DFT results

With r²SCAN+U, we obtain for orthorhombic Ge7V3O20 (space group Cmmm) an oxygen evolution overpotential η of 0.40 V, a ΔG(OH* → O*) of 1.63 eV and a Gibbs free energy of OH adsorption of 0.38 eV. Calculations on the (021) surface plane of orthorhombic GdAl intermetallic (space group Pbcm) with r2SCAN yield a surface energy of 1.2 J/m².